Relaxed structures from a DFT study of these cases:
- a regular C-C bond with added H and OH near the interface of SiO2 on the polar faces of 4H-SiC (model 4)
- a regular C-C bond near the interface of SiO2 on the polar faces of 4H-SiC (model 4)

They can include metastable forms and reference structures, such as a clean host or a free molecule. Learned potentials proposed many of the starting structures, and made any amorphous part.

A periodic cell (C92H10O63Si118, charge +2), relaxed in r2SCAN:
283
Lattice="11.0972 0 0 -0.4268 11.089 0 -0.2095 -0.4619 25.8273" pbc="T T T"
C 8.883 4.116 0.642
C 10.211 9.209 0.551
C 1.642 0.389 0.705
C 9.735 1.119 0.714
C 6.711 1.914 0.687
C 0.759 3.325 0.705
C 7.173 9.959 0.682
C 4.177 10.663 0.739
C 3.766 2.572 0.825
C 5.918 4.713 0.805
C 2.942 5.531 0.774
C -0.047 6.275 0.758
C 8.043 7.029 0.787
C 5.067 7.734 0.823
C 2.179 8.558 0.76
Si 6.312 0.149 1.246
Si 8.918 10.454 1.247
Si 0.349 1.604 1.332
Si 8.449 2.369 1.288
Si 2.475 3.814 1.344
Si 10.591 4.565 1.331
Si 1.676 6.786 1.294
Si 9.766 7.517 1.3
Si 0.8 9.744 1.301
Si 3.345 0.838 1.365
Si 7.625 5.301 1.361
Si 4.641 6.004 1.351
Si 6.767 8.235 1.375
Si 5.442 3.054 1.506
Si 3.838 8.969 1.505
C 6.345 0.127 3.194
C 0.36 1.597 3.23
C 8.467 2.348 3.209
C 10.6 4.557 3.232
C 1.658 6.79 3.217
C 9.761 7.522 3.215
C 0.792 9.724 3.213
C 8.908 10.46 3.179
C 3.351 0.846 3.262
C 5.473 3.06 3.347
C 2.486 3.812 3.252
C 7.62 5.293 3.259
C 4.651 6.017 3.262
C 6.771 8.255 3.265
C 3.805 8.985 3.345
Si 9.746 1.103 3.825
Si -0.057 6.29 3.834
Si 10.18 9.238 3.836
Si 7.197 9.985 3.833
Si 1.638 0.361 3.852
Si 6.776 1.832 3.869
Si 3.754 2.573 3.896
Si 0.779 3.324 3.854
Si 8.9 4.062 3.857
Si 5.921 4.799 3.896
Si 2.927 5.542 3.851
Si 8.058 7.024 3.859
Si 5.08 7.743 3.903
Si 2.072 8.498 3.872
Si 4.224 10.726 3.881
C 9.745 1.104 5.736
C -0.063 6.284 5.74
C 10.177 9.243 5.74
C 7.192 9.985 5.745
C 1.64 0.365 5.754
C 6.773 1.839 5.771
C 3.769 2.579 5.783
C 0.78 3.321 5.752
C 8.901 4.059 5.757
C 5.919 4.803 5.784
C 2.923 5.544 5.751
C 8.05 7.022 5.759
C 5.066 7.756 5.788
C 2.066 8.502 5.766
C 4.215 10.724 5.776
Si 8.05 0.608 6.381
Si 5.063 1.351 6.393
Si 2.057 2.094 6.376
Si 10.174 2.824 6.377
Si 7.201 3.567 6.385
Si 4.202 4.312 6.372
Si 1.213 5.049 6.364
Si 9.329 5.786 6.371
Si 6.343 6.53 6.391
Si 3.35 7.265 6.385
Si 0.357 8.01 6.373
Si 8.47 8.753 6.369
Si 5.491 9.489 6.396
Si 2.501 10.228 6.381
Si 10.6 10.967 6.365
C 11.027 -0.113 8.27
C 8.047 0.608 8.295
C 5.064 1.349 8.309
C 2.058 2.103 8.282
C 10.171 2.823 8.294
C 7.2 3.57 8.3
C 4.207 4.308 8.273
C 1.213 5.046 8.265
C 9.323 5.787 8.276
C 6.33 6.538 8.29
C 3.347 7.261 8.289
C 0.355 8.012 8.28
C 8.462 8.757 8.274
C 5.484 9.492 8.314
C 2.5 10.23 8.289
Si 1.639 0.376 8.877
Si 9.745 1.097 8.919
Si 6.782 1.839 8.892
Si 3.769 2.584 8.852
Si 0.774 3.336 8.899
Si 8.913 4.067 8.915
Si 5.915 4.814 8.86
Si 2.918 5.528 8.882
Si -0.063 6.277 8.878
Si 8.04 7.028 8.878
Si 5.045 7.768 8.918
Si 2.069 8.498 8.891
Si 10.168 9.256 8.879
Si 7.194 9.981 8.929
Si 4.198 10.713 8.936
C 1.64 0.393 10.76
C 9.727 1.091 10.832
C 6.784 1.848 10.845
C 3.783 2.583 10.787
C 0.769 3.333 10.811
C 8.915 4.073 10.832
C 5.914 4.82 10.794
C 2.923 5.501 10.778
C -0.056 6.276 10.765
C 8.03 7.033 10.754
C 5.039 7.768 10.827
C 2.07 8.492 10.784
C 10.169 9.265 10.765
C 7.185 9.993 10.844
C 4.191 10.72 10.876
Si 5.502 3.091 11.133
Si 9.757 7.525 11.322
Si 0.79 9.747 11.347
Si 3.324 0.876 11.423
Si 0.336 1.597 11.399
Si 2.479 3.777 11.405
Si 7.638 5.319 11.409
Si 4.603 6.04 11.411
Si 1.655 6.75 11.376
Si 6.762 8.261 11.433
Si 6.334 0.123 11.5
Si 8.504 2.36 11.491
Si 10.613 4.595 11.48
Si 3.742 8.983 11.494
Si 8.895 10.447 11.507
H 4.924 2.775 12.957
C 9.769 7.527 13.141
C 1.709 6.675 13.236
C 0.822 9.766 13.193
C 0.316 1.586 13.262
C 2.513 3.603 13.339
C 7.636 5.351 13.283
C 4.601 6.016 13.288
C 6.767 8.251 13.327
C 6.336 0.156 13.405
C 3.281 1.027 13.371
C 8.551 2.367 13.408
C 10.62 4.636 13.495
C 3.72 9.003 13.476
C 8.898 10.406 13.538
C 5.675 3.115 13.688
Si 8.13 7.064 13.827
Si 1.539 0.343 13.888
Si 5.954 4.927 13.938
Si 2.934 5.442 13.922
Si 9.774 1.079 14.004
C 3.11 2.383 13.95
Si 0.688 3.27 13.983
Si 8.865 4.147 14.039
Si -0.003 6.493 13.958
Si 5.074 7.735 13.953
Si 1.896 8.422 13.96
Si 10.329 9.099 13.955
Si 4.18 10.77 14.041
Si 6.933 1.817 14.09
Si 7.121 9.934 14.082
H 5.077 2.99 14.592
O 3.349 2.401 15.248
C 0.367 8.024 15.174
O 8.444 7.021 15.437
O 1.401 0.401 15.522
O 2.871 5.288 15.547
O 9.999 1.164 15.641
O 0.752 3.006 15.614
O 5.755 5.032 15.556
O 5.329 7.573 15.57
O 7.129 1.843 15.702
H 3.105 3.257 15.657
O 8.582 4.398 15.652
O 6.756 9.865 15.7
O 4.246 10.683 15.666
Si 0.39 1.504 16.214
H 0.362 8.08 16.255
Si 8.468 5.8 16.517
Si 5.64 6.312 16.568
Si 5.458 10.206 16.662
Si 2.93 5.505 17.173
Si 6.809 1.823 17.291
O 7.078 6.137 17.346
O 9.819 5.762 17.381
O 5.598 2.869 17.522
O 1.465 6.095 17.516
O 4.309 6.317 17.497
O 6.271 0.35 17.612
O 0.532 1.459 17.784
O 4.897 9.166 17.783
O 3.271 4.089 17.872
Si -0.001 6.221 18.25
O 8.073 2.01 18.28
Si 4.55 3.403 18.639
O -0.317 7.778 18.565
O 10.517 10.387 19.168
Si 0.257 0.875 19.274
Si 4.603 9.595 19.345
O 3.949 -0.298 19.45
O 3.829 2.241 19.438
O 0.07 5.237 19.545
O 5.461 4.298 19.648
Si 0.004 8.953 19.64
O 1.605 9.008 19.773
O 10.16 1.786 19.886
Si 8.541 1.972 19.855
O 5.982 10.001 20.016
O 1.633 0.955 20.108
Si 3.25 0.953 20.183
O 2.259 6.465 20.22
O 4.051 8.341 20.212
O 7.963 3.386 20.436
Si 2.544 8.013 20.641
O 7.979 0.759 20.775
Si 1.101 5.447 20.766
Si 6.469 3.887 20.874
O 8.275 9.271 20.939
O -0.507 8.463 21.093
Si 7.087 10.337 21.107
O 1.836 4.147 21.395
O 5.816 2.592 21.579
O 3.679 1.071 21.746
O 8.573 6.739 21.72
Si 9.162 8.244 21.801
O 6.533 5.141 21.881
O 0.407 6.164 22.038
O 2.154 8.2 22.215
Si 4.592 2.153 22.518
O 6.561 10.064 22.614
Si 7.488 6.105 22.753
Si 2.463 4.361 22.9
O 3.803 3.498 22.951
Si 1.399 7.01 23.041
O 2.629 5.942 23.303
O 6.635 7.372 23.382
O 9.19 8.546 23.407
Si 6.248 8.938 23.739
O 5.218 1.528 23.882
O 8.236 5.175 23.893
O 7.659 2.546 24.046
O 4.641 9.028 23.95
O 2.971 -0.342 24.139
O 0.986 1.425 24.102
O 10.125 3.261 24.088
O 1.483 3.918 24.081
O -0.014 10.047 24.069
O 0.335 7.453 24.181
Si 10.379 8.669 24.511
Si 8.655 3.731 24.572
Si 1.471 0 24.671
Si 0.474 2.843 24.682
Si 6.277 2.272 24.857
Si 3.466 9.626 24.869
O 7.042 9.459 25.058
O 5.74 3.831 25.216
O 2.453 8.329 25.2
H 9.531 0.667 25.441
H 2.769 5.08 25.51
H -0.261 5.797 25.49
H 7.793 6.569 25.523
H 3.623 2.122 25.558
H 4.799 7.279 25.557

A periodic cell (C92H10O63Si118), relaxed in r2SCAN:
283
Lattice="11.0972 0 0 -0.4268 11.089 0 -0.2095 -0.4619 25.8273" pbc="T T T"
C 8.886 4.118 0.647
C 10.215 9.211 0.556
C 1.646 0.39 0.711
C 9.738 1.12 0.718
C 6.713 1.915 0.688
C 0.763 3.326 0.711
C 7.176 9.961 0.684
C 4.181 10.664 0.742
C 3.769 2.572 0.83
C 5.922 4.714 0.811
C 2.947 5.531 0.78
C -0.043 6.276 0.762
C 8.046 7.029 0.79
C 5.07 7.734 0.826
C 2.183 8.559 0.766
Si 6.315 0.15 1.256
Si 0.352 1.605 1.344
Si 8.451 2.369 1.298
Si 10.595 4.566 1.343
Si 1.681 6.785 1.306
Si 9.77 7.517 1.309
Si 0.805 9.745 1.312
Si 8.92 10.456 1.256
Si 3.349 0.84 1.377
Si 2.48 3.815 1.357
Si 7.628 5.302 1.373
Si 4.645 6.004 1.364
Si 6.77 8.236 1.381
Si 5.445 3.055 1.517
Si 3.842 8.97 1.515
C 6.349 0.128 3.196
C 0.364 1.597 3.234
C 8.469 2.348 3.212
C 10.604 4.555 3.237
C 1.663 6.788 3.221
C 9.765 7.522 3.216
C 0.796 9.725 3.216
C 8.912 10.46 3.18
C 3.355 0.846 3.267
C 2.491 3.811 3.258
C 7.624 5.293 3.263
C 4.655 6.016 3.266
C 6.775 8.255 3.265
C 3.81 8.986 3.349
C 5.476 3.059 3.351
Si 9.749 1.102 3.837
Si -0.052 6.289 3.847
Si 10.184 9.237 3.846
Si 7.201 9.985 3.845
Si 1.643 0.362 3.868
Si 6.778 1.832 3.887
Si 3.76 2.573 3.915
Si 0.784 3.322 3.871
Si 8.903 4.061 3.872
Si 5.924 4.798 3.913
Si 2.933 5.54 3.868
Si 8.061 7.023 3.871
Si 5.085 7.742 3.916
Si 2.076 8.497 3.884
Si 4.229 10.727 3.897
C 9.748 1.102 5.736
C -0.058 6.282 5.74
C 10.181 9.241 5.738
C 7.196 9.985 5.744
C 1.646 0.366 5.758
C 6.776 1.838 5.777
C 3.775 2.577 5.79
C 0.787 3.318 5.758
C 8.903 4.056 5.759
C 5.923 4.799 5.789
C 2.93 5.539 5.757
C 8.054 7.02 5.759
C 5.072 7.754 5.788
C 2.071 8.5 5.766
C 4.221 10.726 5.78
Si 8.051 0.609 6.401
Si 5.067 1.354 6.424
Si 2.069 2.095 6.405
Si 10.178 2.822 6.391
Si 7.203 3.564 6.41
Si 4.209 4.304 6.403
Si 1.218 5.046 6.378
Si 9.333 5.784 6.382
Si 6.346 6.524 6.409
Si 3.356 7.263 6.396
Si 0.361 8.008 6.383
Si 8.473 8.752 6.377
Si 5.496 9.488 6.407
Si 2.506 10.227 6.394
Si 10.604 10.966 6.375
C -0.066 -0.116 8.264
C 8.047 0.611 8.297
C 5.069 1.35 8.326
C 2.077 2.104 8.299
C 10.176 2.82 8.292
C 7.204 3.566 8.306
C 4.215 4.299 8.291
C 1.218 5.043 8.265
C 9.326 5.784 8.274
C 6.334 6.527 8.292
C 3.353 7.259 8.285
C 0.359 8.009 8.277
C 8.465 8.755 8.268
C 5.491 9.488 8.309
C 2.506 10.227 8.286
Si 1.644 0.375 8.887
Si 9.747 1.094 8.928
Si 6.78 1.845 8.948
Si 3.792 2.584 8.946
Si 0.78 3.329 8.913
Si 8.913 4.062 8.928
Si 5.919 4.798 8.917
Si 2.928 5.523 8.895
Si -0.06 6.271 8.886
Si 8.04 7.026 8.883
Si 5.055 7.762 8.925
Si 2.076 8.497 8.896
Si 10.171 9.254 8.883
Si 7.198 9.984 8.936
Si 4.207 10.711 8.949
C 1.638 0.38 10.749
C 8.037 7.037 10.746
C 9.74 1.085 10.829
C 6.791 1.851 10.843
C 0.765 3.329 10.802
C 8.917 4.072 10.831
C 5.924 4.804 10.798
C 2.929 5.503 10.767
C -0.055 6.272 10.761
C 5.046 7.763 10.819
C 2.073 8.49 10.774
C 10.169 9.26 10.756
C 7.191 9.99 10.841
C 3.805 2.579 10.858
C 4.2 10.706 10.859
Si 9.759 7.523 11.32
Si 0.788 9.741 11.348
Si 3.322 0.848 11.445
Si 0.35 1.591 11.409
Si 2.473 3.781 11.429
Si 7.631 5.324 11.406
Si 4.624 6.023 11.408
Si 1.663 6.745 11.368
Si 6.765 8.262 11.432
Si 6.341 0.138 11.496
Si 8.504 2.348 11.486
Si 5.537 3.092 11.49
Si 10.613 4.586 11.489
Si 3.751 8.976 11.489
Si 8.899 10.445 11.509
C 9.774 7.527 13.133
H 4.142 2.644 13.226
C 1.71 6.675 13.214
C 0.792 9.734 13.184
C 0.329 1.572 13.267
C 2.405 3.649 13.33
C 7.672 5.395 13.274
C 4.615 6.008 13.281
C 6.768 8.263 13.326
C 6.331 0.175 13.401
C 3.199 0.886 13.352
C 8.587 2.363 13.4
C 5.849 3.196 13.381
C 10.608 4.63 13.499
C 3.725 8.986 13.456
C 8.898 10.406 13.538
C 3.283 2.409 13.784
Si 8.143 7.083 13.82
Si 1.554 0.309 13.879
Si 6.002 4.923 13.895
Si 2.933 5.413 13.893
Si 0.003 6.48 13.938
Si 5.071 7.721 13.938
Si 1.892 8.411 13.934
Si 10.329 9.087 13.947
Si 9.791 1.083 13.993
Si 6.93 1.876 14.027
Si 0.718 3.277 13.967
Si 8.87 4.156 14.015
Si 4.145 10.78 13.998
Si 7.108 9.958 14.069
H 5.108 3.047 14.168
O 3.676 2.499 15.144
C 0.369 8.008 15.165
O 8.452 7.037 15.44
O 1.389 0.364 15.528
O 5.771 4.995 15.519
O 2.841 5.411 15.526
O 9.996 1.181 15.639
O 0.82 2.98 15.614
O 8.601 4.399 15.641
O 5.339 7.554 15.562
O 4.211 10.639 15.632
O 7.05 1.908 15.659
H 2.961 2.868 15.676
O 6.749 9.885 15.7
Si 0.402 1.491 16.186
H 0.377 8.055 16.247
Si 8.473 5.797 16.493
Si 5.645 6.27 16.526
Si 5.427 10.22 16.623
Si 2.929 5.509 17.133
Si 6.766 1.849 17.243
O 7.079 6.109 17.326
O 9.814 5.764 17.387
O 1.476 6.115 17.546
O 4.335 6.275 17.49
O 6.202 0.385 17.572
O 5.614 2.927 17.577
O 0.534 1.451 17.771
O 4.881 9.188 17.774
O 3.227 4.102 17.882
O 8.054 1.977 18.236
Si 0 6.223 18.238
Si 4.516 3.439 18.638
O -0.333 7.774 18.588
O 10.509 10.389 19.176
Si 0.246 0.883 19.251
Si 4.596 9.613 19.325
O 3.813 2.26 19.443
O 3.942 -0.283 19.476
O 0.069 5.245 19.549
Si -0.001 8.957 19.64
O 5.394 4.332 19.691
Si 8.516 1.967 19.803
O 1.601 9.011 19.774
O 10.137 1.788 19.859
O 5.979 10.003 20.006
O 1.615 0.965 20.11
Si 3.233 0.976 20.182
O 2.271 6.47 20.241
O 4.05 8.36 20.208
O 7.928 3.384 20.381
Si 2.547 8.023 20.637
O 7.968 0.767 20.761
Si 1.102 5.455 20.76
Si 6.449 3.895 20.856
O 8.271 9.28 20.947
O -0.504 8.486 21.108
Si 7.079 10.347 21.096
O 1.829 4.154 21.403
O 5.821 2.598 21.586
O 8.583 6.75 21.729
O 3.657 1.101 21.752
Si 9.164 8.259 21.808
O 6.552 5.139 21.88
O 0.407 6.174 22.035
O 2.157 8.211 22.216
Si 4.589 2.17 22.517
O 6.555 10.069 22.608
Si 7.497 6.107 22.753
Si 2.461 4.371 22.902
O 3.813 3.525 22.95
Si 1.397 7.022 23.036
O 2.621 5.951 23.31
O 6.638 7.376 23.379
O 9.188 8.56 23.415
Si 6.249 8.943 23.737
O 5.214 1.543 23.883
O 8.244 5.179 23.896
O 4.641 9.031 23.952
O 2.973 -0.34 24.143
O 0.985 1.426 24.11
O 7.661 2.551 24.051
O 10.13 3.266 24.094
O 1.492 3.913 24.085
O -0.011 10.052 24.074
O 0.333 7.461 24.177
Si 10.379 8.676 24.52
Si 8.659 3.734 24.582
Si 1.474 0.003 24.681
Si 0.478 2.845 24.692
Si 6.278 2.278 24.862
Si 3.468 9.627 24.877
O 7.041 9.464 25.056
O 5.745 3.837 25.219
O 2.453 8.331 25.202
H 9.535 0.67 25.445
H 2.774 5.078 25.517
H -0.256 5.796 25.494
H 7.796 6.567 25.526
H 3.625 2.122 25.563
H 4.796 7.278 25.561

A periodic cell (C92H10O63Si118, charge +2), relaxed in r2SCAN:
283
Lattice="11.0972 0 0 -0.4268 11.089 0 -0.2095 -0.4619 25.8273" pbc="T T T"
C 8.884 4.12 0.636
C 10.212 9.213 0.551
C 1.643 0.392 0.704
C 9.738 1.122 0.712
C 6.713 1.916 0.684
C 0.76 3.328 0.705
C 7.174 9.963 0.675
C 4.179 10.665 0.735
C 3.768 2.574 0.823
C 5.921 4.715 0.803
C 2.946 5.534 0.773
C -0.044 6.278 0.757
C 8.046 7.031 0.783
C 5.07 7.736 0.819
C 2.18 8.56 0.758
Si 6.314 0.151 1.244
Si 8.919 10.458 1.245
Si 0.351 1.607 1.334
Si 8.452 2.372 1.286
Si 2.478 3.817 1.344
Si 10.593 4.568 1.331
Si 1.68 6.788 1.295
Si 9.769 7.519 1.299
Si 0.803 9.747 1.301
Si 3.347 0.841 1.364
Si 7.628 5.304 1.361
Si 4.645 6.006 1.351
Si 6.77 8.238 1.369
Si 5.445 3.056 1.506
Si 3.841 8.971 1.504
C 6.35 0.129 3.19
C 0.366 1.599 3.229
C 8.473 2.35 3.206
C 10.605 4.558 3.231
C 1.664 6.791 3.216
C 9.767 7.524 3.212
C 0.797 9.726 3.212
C 8.913 10.461 3.176
C 3.356 0.847 3.261
C 5.479 3.061 3.345
C 2.492 3.814 3.251
C 7.626 5.295 3.257
C 4.657 6.018 3.26
C 6.777 8.256 3.259
C 3.811 8.987 3.343
Si 9.752 1.104 3.824
Si -0.051 6.291 3.834
Si 10.185 9.239 3.835
Si 7.203 9.986 3.832
Si 1.645 0.363 3.853
Si 6.782 1.833 3.87
Si 3.761 2.575 3.897
Si 0.786 3.325 3.856
Si 8.906 4.063 3.858
Si 5.927 4.8 3.897
Si 2.934 5.543 3.852
Si 8.064 7.025 3.858
Si 5.086 7.744 3.901
Si 2.078 8.499 3.871
Si 4.231 10.727 3.881
C 9.755 1.103 5.734
C -0.054 6.284 5.739
C 10.186 9.243 5.738
C 7.2 9.985 5.741
C 1.65 0.366 5.754
C 6.782 1.838 5.769
C 3.779 2.579 5.782
C 0.79 3.321 5.753
C 8.909 4.058 5.755
C 5.928 4.802 5.782
C 2.933 5.543 5.751
C 8.059 7.021 5.756
C 5.075 7.757 5.785
C 2.075 8.502 5.765
C 4.224 10.726 5.774
Si 8.058 0.609 6.382
Si 5.073 1.353 6.398
Si 2.071 2.096 6.383
Si 10.183 2.824 6.376
Si 7.209 3.565 6.39
Si 4.214 4.309 6.378
Si 1.222 5.048 6.362
Si 9.337 5.785 6.369
Si 6.352 6.528 6.392
Si 3.36 7.265 6.382
Si 0.366 8.009 6.371
Si 8.478 8.752 6.366
Si 5.5 9.49 6.393
Si 2.51 10.229 6.379
Si 10.609 10.967 6.363
C -0.057 -0.115 8.269
C 8.057 0.608 8.288
C 5.077 1.349 8.309
C 2.082 2.105 8.289
C 10.185 2.821 8.294
C 7.212 3.567 8.298
C 4.222 4.306 8.275
C 1.224 5.045 8.264
C 9.333 5.785 8.274
C 6.341 6.533 8.286
C 3.359 7.26 8.286
C 0.365 8.01 8.279
C 8.474 8.754 8.271
C 5.495 9.492 8.312
C 2.511 10.229 8.287
Si 1.653 0.379 8.872
Si 9.754 1.094 8.911
Si 6.792 1.841 8.913
Si 3.801 2.587 8.888
Si 0.79 3.332 8.893
Si 8.919 4.064 8.912
Si 5.927 4.805 8.886
Si 2.934 5.523 8.873
Si -0.055 6.273 8.873
Si 8.047 7.025 8.874
Si 5.061 7.764 8.91
Si 2.082 8.496 8.884
Si 10.178 9.254 8.875
Si 7.207 9.983 8.921
Si 4.21 10.716 8.928
C 1.653 0.39 10.764
C 9.746 1.086 10.83
C 6.802 1.84 10.815
C 3.822 2.586 10.805
C 0.786 3.331 10.815
C 8.927 4.07 10.835
C 5.93 4.809 10.776
C 2.936 5.501 10.772
C -0.047 6.272 10.766
C 8.044 7.031 10.754
C 5.052 7.767 10.823
C 2.082 8.49 10.78
C 10.182 9.26 10.767
C 7.2 9.987 10.841
C 4.201 10.717 10.875
Si 9.764 7.519 11.321
Si 0.803 9.743 11.338
Si 3.342 0.89 11.395
Si 0.349 1.596 11.389
Si 5.55 3.088 11.406
Si 2.51 3.768 11.374
Si 7.631 5.314 11.397
Si 4.632 6.025 11.389
Si 1.666 6.746 11.361
Si 6.774 8.257 11.425
Si 6.352 0.133 11.475
Si 8.501 2.346 11.466
Si 10.624 4.587 11.471
Si 3.757 8.978 11.483
Si 8.906 10.444 11.497
C 9.771 7.518 13.145
C 1.708 6.676 13.22
C 0.833 9.761 13.189
C 0.321 1.587 13.266
C 5.713 3.133 13.302
C 2.542 3.596 13.339
C 7.634 5.339 13.289
C 4.605 6.007 13.273
C 6.775 8.248 13.325
C 6.331 0.155 13.39
C 3.289 1.04 13.384
C 8.537 2.363 13.398
C 10.64 4.623 13.515
C 3.728 8.989 13.479
C 8.905 10.408 13.553
H 4.721 2.839 13.653
C 3.182 2.4 13.828
Si 8.128 7.051 13.833
Si 1.525 0.332 13.885
Si 5.932 4.861 13.894
Si 2.94 5.471 13.912
Si 5.089 7.71 13.941
Si 9.76 1.091 13.997
Si 6.867 1.862 14.015
Si 0.713 3.257 13.977
Si 8.864 4.13 14.024
Si 0.005 6.49 13.959
Si 1.905 8.415 13.956
Si 10.332 9.092 13.958
Si 4.198 10.748 14.028
Si 7.116 9.935 14.075
C 0.379 8.02 15.173
O 3.442 2.47 15.394
O 8.446 6.994 15.447
O 1.402 0.369 15.526
O 5.642 4.885 15.521
O 2.81 5.355 15.531
O 10.004 1.236 15.638
O 6.963 1.921 15.645
O 0.924 2.951 15.624
O 8.594 4.356 15.642
O 5.361 7.483 15.551
H 4.217 3.005 15.695
O 6.73 9.854 15.693
O 4.232 10.7 15.656
H 2.591 2.854 15.786
Si 0.401 1.472 16.223
H 0.379 8.07 16.255
Si 8.463 5.752 16.502
Si 5.605 6.198 16.525
Si 5.44 10.212 16.653
Si 6.729 1.854 17.247
Si 2.881 5.508 17.156
O 7.04 6.011 17.294
O 9.792 5.724 17.396
O 5.452 2.836 17.49
O 1.427 6.102 17.526
O 4.294 6.264 17.48
O 6.272 0.359 17.591
O 0.556 1.439 17.789
O 4.848 9.185 17.766
O 3.191 4.08 17.859
O 7.99 2.089 18.232
Si -0.038 6.208 18.263
O -0.371 7.763 18.571
Si 4.463 3.404 18.654
O 10.482 10.374 19.15
Si 0.223 0.858 19.275
Si 4.572 9.595 19.336
O 3.935 -0.281 19.473
O 3.733 2.257 19.462
O 5.422 4.282 19.627
O 0.043 5.223 19.557
Si -0.028 8.944 19.632
O 1.576 8.998 19.743
O 10.104 1.781 19.819
Si 8.485 1.987 19.804
O 5.968 9.96 19.995
O 1.582 0.926 20.141
Si 3.203 0.95 20.213
O 2.231 6.458 20.213
O 4.016 8.336 20.188
O 7.931 3.395 20.417
Si 2.512 8.008 20.625
O 7.921 0.763 20.706
Si 1.078 5.441 20.773
Si 6.438 3.892 20.862
O 8.276 9.298 20.938
O 10.577 8.468 21.095
Si 7.063 10.338 21.084
O 1.821 4.146 21.402
O 5.788 2.594 21.563
O 8.551 6.754 21.708
O 3.647 1.082 21.767
Si 9.147 8.256 21.804
O 6.511 5.153 21.858
O 0.389 6.165 22.041
O 2.129 8.206 22.197
Si 4.577 2.162 22.525
O 6.543 10.073 22.595
Si 7.471 6.11 22.741
O 3.803 3.518 22.948
Si 2.455 4.37 22.904
Si 1.384 7.018 23.038
O 2.617 5.953 23.294
O 6.622 7.381 23.369
O 9.181 8.552 23.408
Si 6.238 8.948 23.73
O 5.216 1.537 23.88
O 8.221 5.174 23.872
O 4.631 9.036 23.939
O 7.658 2.548 24.038
O 2.965 -0.339 24.136
O 0.981 1.431 24.1
O 10.125 3.272 24.082
O 1.485 3.922 24.087
O -0.022 10.056 24.066
O 0.326 7.462 24.178
Si 10.372 8.678 24.514
Si 8.652 3.736 24.566
Si 1.466 0.005 24.672
Si 0.47 2.848 24.684
Si 6.279 2.276 24.857
Si 3.461 9.63 24.868
O 7.035 9.467 25.047
O 5.745 3.835 25.213
O 2.45 8.331 25.196
H 9.535 0.671 25.439
H 2.773 5.082 25.51
H -0.257 5.798 25.489
H 7.799 6.569 25.518
H 3.625 2.124 25.557
H 4.799 7.28 25.553
